First-principles data

We ran r2SCAN+rVV10 on PbBi2Te2 (space group R-3m) and found that its magnetic moment per atom is 0.00 Bohr magnetons per atom. When CsRh4P3 (space group P4/mmm, no. 123) is calculated with r2SCAN, the magnetic moment per atom is 0.00 Bohr magnetons per atom. When Rb2AuCl6 (space group Cmmm, no. 65) is calculated with rev-vdW-DF2, the magnetic moment per atom is 0.00 Bohr magnetons per atom. We ran r2SCAN+rVV10 on KClO2 (potassium chlorite) (space group Cmcm, no. 63) and found that its magnetic moment per atom is 0.00 Bohr magnetons per atom. We ran r2SCAN+rVV10 on ε-ferric oxyhydroxide and found that its magnetic moment per atom is 0.00 Bohr magnetons per atom. We ran r2SCAN on LiPt2Ge (space group Fm-3m, no. 225) and found that its magnetic moment per atom is 0.00 Bohr magnetons per atom. We ran r2SCAN on LuSc2RhC4 (space group Immm, no. 71) and found that its magnetic moment per atom is 0.00 Bohr magnetons per atom. We ran r2SCAN on Cs2VOF5 (space group Cm, no. 8) and found that its magnetic moment per atom is 0.00 Bohr magnetons per atom.